{"compound": "Al₂AsSb", "space_group": "R3m, No. 160", "method": "PBE+D2", "volume per atom [Å³ per atom]": 25.5}
{"compound": "HfS₄Ti", "space_group": "P3̄m1, No. 164", "method": "DFT (LDA)", "volume per atom [Å³ per atom]": 19.0}